crystal; space group; theory; result
hexagonal Zr3Ni2RhAl3; P-62m, No. 189; r2SCAN; "nearest neighbours (Rh–Al) 2.52 Å; nearest neighbours (Ni–Al) 2.60 Å; nearest neighbours (Zr–Ni) 2.74 Å"
triclinic BaCuZn2F8; P-1, No. 2; r2SCAN; "nearest neighbours (Cu–F) 1.90 Å; nearest neighbours (Zn–F) 1.91 Å; nearest neighbours (Ba–F) 2.63 Å"
monoclinic Cs2TiSe4; C2/m, No. 12; r2SCAN+rVV10; "nearest neighbours (Ti–Se) 2.31 Å; nearest neighbours (Se–Se) 2.38 Å; nearest neighbours (Cs–Se) 3.64 Å"
MnAlPaO5; C2/c; r2SCAN+U; "nearest neighbours (Al–O) 1.87 Å; nearest neighbours (Mn–O) 2.00 Å; nearest neighbours (Pa–O) 2.09 Å"